formula & symmetry & functional & heat of formation [eV per atom] \\
\hline
orthorhombic HfGeSi2O8 & Imm2 & SevenNet-l3i5+D3(BJ) (machine-learned potential) & -2.56 \\